With r2SCAN, we obtain for tin(II) phosphite (SnHPO$_{3}$) in P$\bar{3}$ a theoretical density of 3.07 g/cm^3, a decomposition energy (negative if stable) of 39 meV atom⁻¹ and a cohesive energy (E$_{coh}$) of 4.51 eV per atom. With r2SCAN+U+rVV10, we obtain for CuO$_{4}$Tc in Cmcm a theoretical density of 4.84 g/cm^3 and a decomposition energy (negative if stable) of -7 meV atom⁻¹. Calculations on PdCu2Al3 in P-3m1 with r2SCAN yield a theoretical density of 6.52 g/cm^3, a decomposition energy (negative if stable) of 24 meV atom⁻¹, a cohesive energy (E$_{coh}$) of 4.23 eV per atom and a Fermi-level density of states of 0.17 per eV per atom. Calculations on F$_{6}$LaPbRb in Imm2 with r2SCAN+U yield a theoretical density of 5.61 g/cm^3 and a decomposition energy (negative if stable) of 26 meV atom⁻¹. Calculations on Sc2W5B7 in Cmcm with r2SCAN yield a theoretical density of 11.90 g/cm^3, a decomposition energy (negative if stable) of 17 meV atom⁻¹ and a Fermi-level density of states of 0.18 per eV per atom. With r2SCAN+rVV10, we obtain for ordered In$_{0.5}$Ga$_{0.5}$Te in R3m a theoretical density of 5.51 g/cm^3, a decomposition energy (negative if stable) of 24 meV atom⁻¹ and a cohesive energy (E$_{coh}$) of 3.06 eV per atom. With r2SCAN+D4, we obtain for C$_{7}$Y in C2/m a theoretical density of 3.53 g/cm^3, a decomposition energy (negative if stable) of 62 meV atom⁻¹ and a Fermi-level density of states of 0.19 per eV per atom. Calculations on kyanite-type Al$_{2}$GeO$_{5}$ with r2SCAN yield a theoretical density of 4.43 g/cm^3, a decomposition energy (negative if stable) of -12 meV atom⁻¹ and a cohesive energy (E$_{coh}$) of 5.92 eV per atom. Calculations on BiISr$_{2}$ in C2/c with r2SCAN+rVV10 yield a theoretical density of 5.33 g/cm^3, a decomposition energy (negative if stable) of -11 meV atom⁻¹ and a cohesive energy (E$_{coh}$) of 3.46 eV per atom. Calculations on O$_{12}$Pb$_{5}$Tc$_{2}$ in Cmcm with r2SCAN yield a theoretical density of 6.10 g/cm^3, a decomposition energy (negative if stable) of -3 meV atom⁻¹ and a cohesive energy (E$_{coh}$) of 4.61 eV per atom. Calculations on AsGaSi$_{2}$ in Pmn2$_{1}$ with r2SCAN yield a theoretical density of 3.89 g/cm^3, a decomposition energy (negative if stable) of 44 meV atom⁻¹ and a cohesive energy (E$_{coh}$) of 3.94 eV per atom. With r2SCAN+rVV10, we obtain for Sc$_{5}$Te$_{7}$ in P2$_{1}$/m a theoretical density of 5.34 g/cm^3, a decomposition energy (negative if stable) of 41 meV atom⁻¹, a cohesive energy (E$_{coh}$) of 4.63 eV per atom and a Fermi-level density of states of 0.26 per eV per atom. Calculations on CdTe$_{2}$ in Pa$\bar{3}$ with r2SCAN+rVV10 yield a theoretical density of 6.62 g/cm^3, a decomposition energy (negative if stable) of 39 meV atom⁻¹ and a cohesive energy (E$_{coh}$) of 2.42 eV per atom. With r2SCAN, we obtain for Ti4Ir2B3C2 in P-3m1 (no spin) a theoretical density of 9.03 g/cm^3, a cohesive energy (E$_{coh}$) of 6.89 eV per atom and a Fermi-level density of states of 0.385 per eV per atom. Calculations on GeNiV$_{6}$ in Pm$\bar{3}$ with PBEsol yield a theoretical density of 7.17 g/cm^3, a decomposition energy (negative if stable) of 37 meV atom⁻¹ and a Fermi-level density of states of 1.78 per eV per atom. With r2SCAN, we obtain for Al$_{4}$Ga$_{3}$Li$_{7}$MgO$_{15}$ in C2/m a theoretical density of 4.14 g/cm^3, a decomposition energy (negative if stable) of 27 meV atom⁻¹ and a cohesive energy (E$_{coh}$) of 5.25 eV per atom. Calculations on ordered AgAlTe$_{0.5}$Se$_{1.5}$ in C2 with r2SCAN+rVV10 yield a theoretical density of 5.13 g/cm^3, a decomposition energy (negative if stable) of 29 meV atom⁻¹ and a cohesive energy (E$_{coh}$) of 3.68 eV per atom. Calculations on GeIr$_{2}$O$_{6}$ in Cmmm with r2SCAN yield a theoretical density of 9.95 g/cm^3, a decomposition energy (negative if stable) of 47 meV atom⁻¹, a cohesive energy (E$_{coh}$) of 5.10 eV per atom and a Fermi-level density of states of 0.29 per eV per atom. With r2SCAN, we obtain for B$_{23}$C$_{18}$N$_{23}$ in P$\bar{6}$m2 a theoretical density of 2.20 g/cm^3, a decomposition energy (negative if stable) of 4 meV atom⁻¹, a cohesive energy (E$_{coh}$) of 7.06 eV per atom and a Fermi-level density of states of 0.00 per eV per atom. Calculations on Rh3Al2 in I4/mmm with r2SCAN yield a theoretical density of 8.99 g/cm^3, a cohesive energy (E$_{coh}$) of 5.59 eV per atom and a Fermi-level density of states of 0.557 per eV per atom. Calculations on Ba$_{3}$Ir$_{2}$O$_{9}$ in P$\bar{3}$m1 with r2SCAN yield a theoretical density of 7.62 g/cm^3, a decomposition energy (negative if stable) of 23 meV atom⁻¹ and a cohesive energy (E$_{coh}$) of 5.17 eV per atom. With HSE06, we obtain for Ba$_{7}$Cu$_{8}$O$_{48}$PtSi$_{16}$ in P1 a theoretical density of 4.29 g/cm^3 and a decomposition energy (negative if stable) of 23 meV atom⁻¹. Calculations on S$_{4}$Sb$_{3}$Ti$_{2}$ in P$\bar{1}$ with r2SCAN+D4 yield a theoretical density of 4.37 g/cm^3, a decomposition energy (negative if stable) of 28 meV atom⁻¹ and a Fermi-level density of states of 0.34 per eV per atom. With r2SCAN+U, we obtain for La$_{2}$O$_{4}$Zn in P4$_{2}$/ncm a theoretical density of 6.87 g/cm^3 and a decomposition energy (negative if stable) of 55 meV atom⁻¹.